Calculated properties

HISS gives an N dangling bond (backed by three Ga) with added F near the interface of Si3N4 on the polar faces of Al0.25Ga0.75N (1.0 Å into the Al0.25Ga0.75N from interface 2, the N face, (000-1), of Al0.25Ga0.75N against Si3N4) (remark: one site in one model; the site was built around H, so may be tight; a lower structure may be missing; the passivant doesn't stay bonded at the defect; the defect moves or rebonds away from this site; its depth differs with its charge; not checked against measurements) a binding energy E_b referenced to an isolated F atom, positive for a bound state, with the defect charge unchanged at -1 of 2.43 eV, a BE w.r.t. free F atom (positive = bound, midgap E_F in Al0.25Ga0.75N) of 2.43 eV and a fluorine binding energy referenced to the isolated atom in the n-type limit (Fermi energy at the CBM of Al0.25Ga0.75N, positive if favorable) of 4.50 eV.
binary-encounter-Bethe (BEB) theory on G0W0 levels//ωB97X-D3(BJ) gives gaseous NbHEt4 (name: tetraethylhydridoniobium) (remark: not checked against measurements) an electron-impact TICS at 70 eV of 32.6 Å², an electron-impact TICS at 100 eV of 31.2 Å², an electron-impact TICS at 200 eV of 24.1 Å², an electron-impact TICS at 500 eV of 13.9 Å² and an electron-impact TICS at 1000 eV of 8.36 Å².
HISS predicts that the oxygen-vacancy–fluorine complex near the interface of amorphous-Al2O3-capped monolayer MoS2 (1.5 Å deep in a-Al2O3, measured from interface 1) (remark: one site in one model; not checked against measurements) has a binding energy E_b referenced to an isolated F atom, positive for a bound state, with the defect charge unchanged at +1 of 7.62 eV.
DD-PBE0 on r2SCAN geometries gives an interstitial Ta atom in amorphous hydrogenated silicon nitride, a-SiN:H, containing 20 at.% H (charge state +4, E_F at midgap, averaged over the lowest-energy site of each cell) (remark: not checked against measurements; the glass is a bond-switching model; the guest binds to a flaw of the glass in some cells) a solution energy relative to a free Ta atom of -1.88 eV.
HSE gives interstitial O near the interface of amorphous HfO2 on amorphous In2O3 (1.0 Å into the amorphous In2O3 from interface 1, bonded to 1 Hf + 2 In at charge +2, bonded to 2 Hf + 2 In at charge -2) (remark: one site in one model; the defect moves or rebonds away from this site; not converged with the cell's size; its depth differs with its charge; this method missed its lab check) a U_eff = E(q+1) + E(q−1) − 2E(q) at q = 0 of 1.49 eV and a U_eff = E(q+1) + E(q−1) − 2E(q) at q = -1 of -0.93 eV.
optB88-vdW//rev-vdW-DF2 gives the decomposition of adsorbed SiH2Br2 to adsorbed SiH2Br and adsorbed Br on silicon-terminated HfSi(210) (indexed with b < c < a) (remark: the same calculation in rev-vdW-DF2 missed its lab check; it probably has a faster way to split) an E_TS − E_IS, with the adsorbed reactant as initial state of 0.28 eV and an apparent activation barrier, referenced to the gas-phase reactant of -1.72 eV.
RPBE on rescaled rev-vdW-DF2 geometries gives Ir in place of one Si atom 4.5 Å below the Si-terminated hexagonal MoSi2(10-11) surface (remark: the same calculation in rev-vdW-DF2 missed its lab check on pure metals) an Ir-for-Si substitution energy vs. solid iridium and silicon of 1.71 eV.
r2SCAN+rVV10//rev-vdW-DF2 gives Ir(C2H4)2Cp adsorbed on Ir(111) precovered with 3.7 NH per nm² (lateral cell area: 1.61 nm²) (remark: the same calculation in rev-vdW-DF2 missed its lab check on clean surfaces; the layer has a lower arrangement that the search missed; the search may have missed a lower arrangement of the layer) a formation energy (against Ir(C2H4)2Cp(g)) of -1.14 eV.
GGA-PBEsol predicts that wurtzite AlN with Zn on 8.33% of the cation sites and Hf on 8.33% of the cation sites ((0001) film at -2% biaxial strain, one quasi-random Al40Zn4Hf4N48 cell, uniform polarization reversal through the layered hexagonal structure) (remark: not checked against measurements) has a polarization reversal barrier of 470.6 meV per formula unit, an E_reversed − E_initial (dopants fixed in place) of 4.1 meV per formula unit and a half of the polarisation reversal 2P_s along the c-axis of 135.7 μC cm⁻².
rev-vdW-DF2 gives SiCl4 adsorbed on Ni-terminated δ-Ni2Si(100) (axes b < a < c) precovered with 22.9 Ni per nm² (lateral cell area: 1.05 nm²) a Bader net charge Q_ads of -0.03 e, a change in work function due to adsorption of -0.69 eV and a maximum harmonic vibrational wavenumber of the adsorbate of 600 cm-1.
r2SCAN on r2SCAN+rVV10 geometries predicts that a C atom (bonded to 2 H, N and C; one of 4 alike) of intact adsorbed SiH2(NEt2)2 on clean monoclinic ZrO2(-111) slab (adsorption density 0.75 nm⁻²) has a C Bader charge (ground state) of 0.39 e, a Bader charge of C with the core hole (hole charge included) of -0.74 e, a Bader electron gain ΔN of the adsorbate in response to core ionization (overestimates the transferred charge) of 0.13 and an initial-state C 1s CLS range over like atoms (max − min) of 0.47 eV.
r²SCAN gives O_i in amorphous InGaZnO4 with a low mass density of 5.53 g/cm³ (averaged over sites, E_F = CBM, ½O2 reference) (remark: a learned potential made the glass; not checked against measurements, and a related check on crystals missed) an E_f (q = -2) of -1.22 eV.
DD-RSH-CAM predicts that Pb on Zn's site in MgZn7Se8 (space group F-43m) (an ordered alloy, on the 4b site with 4 Se neighbours at a mean 2.47 Å) (remark: a further charge may be stable) has an upper limit of the stable charge-state range of 2 e and a minimum stable charge q_min of 0.00 e.
PW6B95-D3(BJ)//ωB97X-D3(BJ) predicts that the product complex of the gas-phase ligand exchange RuHCl(CO)3 + SiH4 → RuH2(CO)3 + SiH3Cl (singlet) (remark: not checked against measurements) has a H − H(separated reactants) at 298 K of -84.8 kJ/mol.
r2SCAN molecular dynamics gives the recoil ejection of Al from the surface of AlN(0001) with 0.75 ML F (three per four top-layer Al atoms) (one trajectory following a 18.23 eV push of Al directly away from the surface along its normal, 3 Al-N and 2 Al-F bonds holding it, 1.69 Å beneath the uppermost atom, 1.00 nm² cell at 0 K) a ΔE_pot at 41.78 fs of 10.61 eV, a ΔE_pot at 48.82 fs of 11.48 eV, a ΔE_pot at 58.16 fs of 12.01 eV, a ΔE_pot at 68.61 fs of 12.42 eV and a ΔE_pot at 80 fs of 12.90 eV.
a mean-field microkinetic model on optB88-vdW//rev-vdW-DF2 (worse than guessing on published processes) gives thermal ALD of TiSi2 on Si/Ti-terminated C54-TiSi2(131) (axes a < b < c) from Ti(CH3CH(CH3)O)4, then SiH3CH3 (doses: 10 Pa for 2 s then 100 Pa for 10 s, with 5 s purges) (remark: this model missed its lab check; growth from the precursor alone may be false; the model has no sink for the precursor's carbon, so any that stays limits growth; saturation is unsure, as dense layers rebuild the surface; no growth of TiSi2, with solid SiC favoured; that may be false, as this functional puts deposition too far uphill) a net per-cycle Si growth at 100 °C of 0.00 atoms/nm², a net per-cycle Ti growth at 100 °C of 0.00 atoms/nm², a net per-cycle Si growth at 200 °C of 0.00 atoms/nm², a net per-cycle Ti growth at 200 °C of 0.00 atoms/nm², a net per-cycle Si growth at 300 °C of 0.00 atoms/nm² and a net per-cycle Ti growth at 300 °C of 0.00 atoms/nm².
harmonic transition-state theory on r2SCAN+rVV10//rev-vdW-DF2 gives the cleavage of AlI3* into AlI2* and I* on the (111) face of Al/Sc-terminated Al3Sc predosed with 2.5 acac per square nanometre (2.03 nm² cell, acac: acetylacetonate) (remark: the same calculation in rev-vdW-DF2 missed its lab check on clean surfaces' barriers; the layer rearranges into a higher form than its reference, and a lower one may exist; an adsorbed state may be short-lived; may be too fast, as any rise to the separated fragments isn't counted) a log10 of the forward rate coefficient in s⁻¹ at 200 °C of 11.7, a log10 of the forward rate coefficient in s⁻¹ at 300 °C of 11.7 and a log10 of the forward rate coefficient in s⁻¹ at 400 °C of 11.8.
rev-vdW-DF2 predicts that 4-layer GaS in the AbbA-BccB-AbbA-BaaB stacking order (bottom-up stacking notation, uppercase anions) (remark: not checked against measurements) has a vertical distance between the adjacent surface atomic planes of layers 1 and 2, counted from the bottom of 3.129 angstrom, a vertical distance between the adjacent surface atomic planes of layers 2 and 3, counted from the bottom of 3.123 angstrom and a vertical distance between the adjacent surface atomic planes of layers 3 and 4, counted from the bottom of 3.161 angstrom.
TASK gives oxygen interstitial close to the amorphous Al2O3/amorphous InGaZn4O7 interface (distance to interface 2 = 0.3 Å, in a-Al2O3, CN(Al) = 3 at q = 0, CN(Al) = 3 at q = -2) (remark: one site in one model; the defect moves or rebonds away from this site; not converged with the cell's size; the same calculation in HSE06 missed its lab check) a U_eff = E(q+1) + E(q−1) − 2E(q) at q = -1 of -0.27 eV.
r2SCAN ΔSCF on HSE06 geometries gives a Si atom (bonded to 1 O at 1.64 Å, 1 N at 1.74 Å and 2 Si at 2.34 to 2.36 Å; bonded to the added O; 1.2 Å into the Si from the interface) at a regular Si-Si bond with added O (charge 0; 1.1 Å into the Si from the interface) in a stack of nitrided SiO2 on (001) silicon (remark: atoms' shifts narrowly missed their lab check; one small model of the interface; the frozen core made Si's shifts 12% too large in test molecules) a ΔBE (Si 2p, same atom, with defect minus without) of 0.65 eV.
r2SCAN+rVV10//rev-vdW-DF2 gives atomic N adsorbed on Al/Co-terminated CoAl(110) precovered with 6.6 Al(CH3) per nm² (0.91 nm² cell) (remark: the same calculation in rev-vdW-DF2 missed its lab check on clean surfaces; the slab's lower magnetic state isn't used) a formation energy with NH3(g) and H2(g) as reference states of 0.98 eV and a change in adsorbate binding energy from the clean surface (positive = weakened, negative = strengthened) of 0.96 eV.
PBEsol ΔSCF on r2SCAN+rVV10 geometries predicts that a C atom (bonded to 3 H and C; C-C 1.50 Å) of intact adsorbed Si(OEt)4 on fluorinated monoclinic HfO2(-111) with a surface F density of 18.3 × 10¹⁴ cm⁻² (adsorption density 0.76 nm⁻²) (remark: its lab check passed, but had no case like this; the surface is metastable, as it has a lower form; a bond of the surface opens) has an E_B(C 1s) (adsorbate-free surface E_vac = 0, calibrated to one experimental line) of 291.04 eV.
r2SCAN+rVV10 predicts that antipolar orthorhombic (Pbca) HfO2 with Mg on 6.25% of the cation sites and Ta on 12.5% of the cation sites (stress-free, one quasi-random Hf26Ta4Mg2O64 cell) (remark: not checked against measurements) has a shortest axis of the pseudocubic unit cell of 4.968 angstrom, a middle pseudocubic lattice parameter of 5.030 angstrom and a long-axis lattice parameter of the pseudocubic cell of 5.197 angstrom.
r²SCAN gives an additional O atom in a-W39Si23N38 (avg. across cells) (remark: not checked against measurements; a most stable site has a host atom moved to another place, and a lower one may have been missed; a site's energy may be too low, if the glass itself settled; a cell of the glass isn't fully settled; the settled glass's own saddles weren't calculated, which makes the barrier unsure; a lower path may have been missed; a learned potential made the glass) a zero-point vibrational energy correction to the activation energy of diffusion of -0.03 eV.